Computed values

According to MS0, Srᵢ[0] in hexagonal SrRh₆Sn₃As in P6̄m2, no. 187 (33-atom cell, μ_i = μ_i(pure element)) (remark: doubtful: it includes the strain energy of another functional's geometry) has a formation energy E_f of 5.11 eV.
At the GGA-PBEsol level, the (10-10) surface of Y3CuAl3Ge2 in P-62m (6.0 Å film) shows an average DOS within approximately ±0.2 eV of the Fermi level of 0.339 states/eV per atom.
According to r²SCAN, Ge_V[0] (site 2 of 3) in trigonal TiV₃C₂Ge₂ in P3m1, no. 156 (32-atom simulation cell) has a mean radial shift ⟨Δr⟩ of the defect's first neighbours (negative if inward) of 0.021 Å and a maximum host-atom displacement of 0.076 Å.
According to r2SCAN+SOC, the (001) facet of tetragonal PdCuSn in I4/mmm, no. 139 (13.5 Å thick) (remark: doubtful) has an average DOS within approximately ±0.2 eV of the Fermi level of 0.538 states/eV per atom.
At the r²SCAN level, Se_Sn[0] in a sheet of PdSnSe₄ (36-atom cell, μ_i = μ_i(pure element)) shows a formation energy E_f of 2.00 eV.
At the HSE level, Va_Fe[0] in tetragonal Y₃Fe₂B₂N₃ in I4/mmm, no. 139 (50-atom cell, μ_i = μ_i(pure element)) (remark: doubtful: it includes the strain energy of another functional's geometry) shows a formation energy E_f of 1.80 eV.
According to GGA-PBEsol, Sb_Sn in rhombohedral SnGe₁₁ in R3, no. 146 (1 out of 4) (remark: doubtful) has an energy of substitution of 0.48 eV.
At the r2SCAN+D3(BJ) level, orthorhombic GaAlS₂Se in Cmc2₁, no. 36 shows a CBM effective mass of 0.31 m_0.
According to r²SCAN, the (112̄0) facet of trigonal PbVAsO₆ in P312, no. 149 (10.0 Å thick) has a CBM depth below vacuum of 5.49 eV.
According to r²SCAN, a (101)-cut slab of TiAg (about 14 Å thick, with gold in place of the outermost silver) has a workfunction of 4.40 eV.
At the HSE level, the (110) facet of cubic IrNiSi in F4̄3m, no. 216 (11.5 Å thick) shows a theoretical energy gap of 0.00 eV.
At the PET-OMat-S (machine-learned potential) level, monoclinic Ti₆Ni₂N in C2/m, no. 12 shows a compression modulus of 141 GPa.
According to PET-MAD-S 1.6 (machine-learned potential), Cs2MgPbAsP in Pmm2 has a V/N of 33.6 Å³ per atom.
At the N12 level, Bi substituting for Sb (4-fold site) in Ca2Rh4InSb3 in C222 (1 in 9) shows an average DOS within approximately ±0.4 eV of the Fermi level of 0.619 states/eV per atom.
At the r²SCAN level, the (112̄0) facet of hexagonal BaAgBi in P6̄m2, no. 187 (12.2 Å thick) shows a surface energy of 0.65 J m-2.
According to GGA-PBEsol, hexagonal Mg₂Cu₃Ga in P6₃/mmc, no. 194 has a V/N of 14.4 Å³ per atom.
According to HSE, the (11-20) surface of BaCa2Zn2Ga2 in R-3m (6.8 Å film) has a workfunction of 3.05 eV.
According to SOGGA11, In2Ga5Sb7 in R3m has a theoretical electronic gap between occupied and empty levels of 0.000 eV.
According to HSE, the (001) surface of Ti5Ru6Sb in Immm (19.6 Å film) has an average DOS within approximately ±0.2 eV of the Fermi level of 0.365 states/eV per atom.
At the GGA-PBEsol level, rhombohedral MgLa₂HfO₆ in R3̄, no. 148 shows a lowest zone-center optical phonon frequency (negative if imaginary) of -59.50 1/cm.
At the r2SCAN-L level, rhombohedral Ti₃V₃Pt₂ in R32, no. 155 shows a V/N of 14.8 Å³ per atom.
According to PET-OMAD-S+D3(BJ) (machine-learned potential), monoclinic Mo₅S₃Se₇ in Cm, no. 8 has a compression modulus of 73 GPa.
At the GGA-PBEsol level, the (100) surface of Sc4CP2 in Pbam (12.9 Å film) shows a surface energy of 1.80 J m-2.
According to HSEsol, Lu_La in orthorhombic LiLaSn₂ in Cmcm, no. 63 (12.5% Lu-doped) has an average DOS within approximately ±0.4 eV of the Fermi level of 0.228 states/eV per atom.
At the MS-PBEl level, Va_Nb[0] in hexagonal Hf₅NbN₆ in P6̄m2, no. 187 (48-atom simulation cell) shows an average DOS within approximately ±0.4 eV of the Fermi level of 0.256 states/eV per atom.
According to r²SCAN, Pt9In2Bi in P4/mmm has an a-axis lattice constant of 4.049 Å and a unit cell dimension c of 12.16 Å.
According to PET-OMat-S (machine-learned potential), P_Ru[0] in tetragonal EuRu₂P₂ in I4/mmm, no. 139 (25-atom cell, μ_i = μ_i(pure element)) has a formation energy E_f of 2.64 eV.
At the TM level, Va_Ta[0] (9-fold site) in orthorhombic Ta₅B₂P in Fmmm, no. 69 (32-atom cell, μ_i = μ_i(pure element)) (remark: doubtful: it includes the strain energy of another functional's geometry) shows a formation energy E_f of 4.85 eV.
At the PET-OMat-S (machine-learned potential) level, monoclinic Ba₄SnPbBi₅ in Pm, no. 6 shows a compression modulus of 29 GPa.
According to HSE03, a neutral Hf vacancy (next to 4 Ag, 2 Cu and 8 Hf) in Hf2AgCu in P4mm (32-atom cell) has an average DOS within approximately ±0.4 eV of the Fermi level of 0.503 states/eV per atom.
At the r2SCAN+D3(BJ)+SOC level, Te_As in tetragonal ZnIn₂SnAs₄ in I4̄2m, no. 121 (1 out of 16) (remark: doubtful) shows an energy of substitution of 0.59 eV.
At the HSE level, the (100) facet of monoclinic Hf₂Ti₃Ge₄ in P2₁/c, no. 14 (12.9 Å thick) (remark: doubtful: it includes the strain energy of another functional's geometry) shows a surface energy of 1.81 J m-2.